With LDA, we obtain for monoclinic InScY$_{2}$Na$_{4}$Se$_{8}$ in C2/m, No. 12 (remark: doubtful: it includes the strain energy of another functional's geometry) a Na$_{2}$YScSe$_{4}$–Na$_{2}$YInSe$_{4}$ mixing energy (P2/m endmembers as reference) of 4.997 meV per atom.